{"formula": "YAG (yttrium aluminum garnet)", "case": "molybdenum incorporated on the aluminum sublattice (MoAl), on the 16a site with 6 O neighbours at a mean 1.92 Å", "xc": "r2SCAN", "remark": "this charge state isn't settled", "d_NN(Mo–O) at q = -1 [angstrom]": 2.10, "molybdenum displacement from the lattice site in the -1 charge state [angstrom]": 0.15}
{"formula": "HfO2 (hafnia)", "sg": "No. 29", "case": "molybdenum interstitial (Mo_i)", "xc": "DD-RSH-CAM", "d_NN(Mo–O) at q = 0 [angstrom]": 2.10}
{"formula": "alpha-Al2O3", "sg": "R-3c", "case": "interstitial Mo", "xc": "DD-RSH-CAM", "remark": "the guest may have taken a host atom's site", "d_NN(Mo–O) at q = +5 [angstrom]": 1.79, "d_NN(Mo–O) at q = +4 [angstrom]": 1.88, "d_NN(Mo–O) at q = +3 [angstrom]": 2.00}
{"formula": "magnesium aluminum oxide spinel", "case": "molybdenum interstitial (Mo_i)", "xc": "r2SCAN", "remark": "this charge state isn't settled", "d_NN(Mo–O) at q = -1 [angstrom]": 1.94, "d_NN(Mo–O) at q = -2 [angstrom]": 2.02}
{"formula": "cubic SrTiO3", "sg": "Pm-3m", "case": "Mo on Sr's site", "xc": "r2SCAN", "d_NN(Mo–O) at q = +4 [angstrom]": 1.69, "molybdenum displacement from the lattice site in the +4 charge state [angstrom]": 0.72, "d_NN(Mo–O) at q = +3 [angstrom]": 1.71, "molybdenum displacement from the lattice site in the +3 charge state [angstrom]": 0.66, "d_NN(Mo–O) at q = +2 [angstrom]": 1.98, "molybdenum displacement from the lattice site in the +2 charge state [angstrom]": 0.91}